DFT results

| crystal | system | method | remark | vertical defect-to-conduction-band transition energy, initial charge -1 [eV] | vertical luminescence energy for valence-band hole capture, initial defect charge -1 [eV] |
|---|---|---|---|---|---|
| wurtzite AlN | B_Al–H_i center, total magnetic moment 1 μB for q = 0 and 0 μB for q = -1, metastable configuration at q = -1 | HISS | one charge is never the lowest (negative U); such values missed their lab check | 2.63 | 3.99 |